Calculated properties

cubic RhPd7 [Fm-3m] was studied in DFT-r2SCAN, where its net moment equals 0.54 μB per atom.

tetragonal BaLaMn2O5 [P4/mmm] was studied in r2SCAN+U, where its net moment equals 0.00 μB per atom.

Within DFT-r2SCAN, tetragonal NbMnPd6 [P4/mmm] is found to have a net moment of 0.58 μB per atom.

Within DFT-r2SCAN, hexagonal U2Co3Al [P63/mmc] is found to have a net moment of 0.00 μB per atom.

Within DFT-r2SCAN, rhombohedral Cu2CrTi3S8 [R-3m] is found to have a net moment of 0.05 μB per atom.

orthorhombic Ti6VSn [Amm2] was studied in DFT-r2SCAN, where its net moment equals 0.15 μB per atom.

Within DFT-r2SCAN, trigonal NbMnGaC [P-3m1] is found to have a net moment of 0.62 μB per atom.

triclinic PbCu2(SeO3)3 [P-1] was studied in DFT-r2SCAN, where its net moment equals 0.00 μB per atom.

Within DFT-r2SCAN, tetragonal CePt2GaSi [P4/nmm] is found to have a net moment of 0.00 μB per atom.

YbAsS [Pnma] was studied in DFT-r2SCAN, where its net moment equals 0.00 μB per atom.

orthorhombic Y2CoRuAl [Imm2] was studied in DFT-r2SCAN, where its net moment equals 0.00 μB per atom.

rhombohedral Na4NiF6 [R-3c] was studied in r2SCAN+U, where its net moment equals 0.18 μB per atom.